{"compound": "O3 adsorbed on Ru(10-15) precovered with 2.2 tmm per nm²", "system": "1.35 nm² cell, tmm: trimethylenemethane", "method": "RPBE//rev-vdW-DF2", "remark": "the same calculation in rev-vdW-DF2 missed its lab check on clean surfaces; an adsorbed state may be short-lived; it may split as it lands; the layer has a lower arrangement that the search missed; the search may have missed a lower arrangement of the layer", "ΔE_ads (negative for stable adsorption) [eV]": -3.64}
{"compound": "SiHCl3/NiSi(010) (Ni/Si-terminated, axis convention b < a < c)", "method": "optB88-vdW//rev-vdW-DF2", "remark": "the same calculation in rev-vdW-DF2 missed its lab check; some starts fell apart, so it may be short-lived", "ΔE_ads (negative for stable adsorption) [eV]": -0.98, "formation energy relative to HCl(g), SiH4(g) and H2(g) [eV]": -3.48}
{"compound": "adsorbed HF on Si-terminated Mo3Si(110) carrying 8.9 pre-adsorbed F per nm²", "system": "1.35 nm² cell", "method": "RPBE//rev-vdW-DF2", "remark": "the same calculation in rev-vdW-DF2 missed its lab check on clean surfaces; the surface itself rearranges", "ΔE_ads (negative for stable adsorption) [eV]": -0.40}
{"compound": "SiMe3Cl adsorbed on 4H-SiC(000-1), with one H on each top C atom", "system": "coverage 1.02 per nm², intact", "method": "RPBE-D3//r2SCAN+rVV10", "remark": "not checked against measurements", "binding energy to the surface (negative if bound) [eV]": -0.42}
{"compound": "atomic Br adsorbed on Al-terminated γ-TiAl(110) precovered with 7.3 Br per nm²", "system": "1.37 nm² cell", "method": "optB88-vdW//rev-vdW-DF2", "remark": "the same calculation in rev-vdW-DF2 missed its lab check on clean surfaces; the surface itself rearranges; an adsorbed state may be short-lived; the layer has a lower arrangement that the search missed; may include a further rebuilding of the surface", "ΔE_ads (negative for stable adsorption) [eV]": -3.31}
{"compound": "RuCp2 adsorbed on hydroxylated α-Al2O3(0001), with 5.1 terminal OH and 5.1 bridging OH per nm²", "system": "coverage 0.73 per nm², intact", "method": "rev-vdW-DF2//r2SCAN+rVV10", "remark": "not checked against measurements; a bond of the surface opens", "binding energy to the surface (negative if bound) [eV]": -0.84}
{"compound": "Co(CH2CHCH2)(CO)3 adsorbed on Si-terminated CoSi2(111) precovered with 6.1 CH2CHCH2 per nm²", "system": "1.49 nm² cell", "method": "RPBE//rev-vdW-DF2", "remark": "the same calculation in rev-vdW-DF2 missed its lab check on clean surfaces; the surface itself rearranges", "ΔE_ads (negative for stable adsorption) [eV]": 0.56, "change in E_ads with respect to the pristine surface (positive = less strongly bound) [eV]": 0.27}
{"compound": "Ta(NtBu)(NEt2)3 adsorbed on bare Al(111)", "system": "coverage 0.69 per nm², intact", "method": "rev-vdW-DF2", "remark": "the same calculation in r2SCAN+rVV10 missed its lab check; partly dissociated, with a bond stretched by over 18%", "binding energy to the surface (negative if bound) [eV]": -1.16}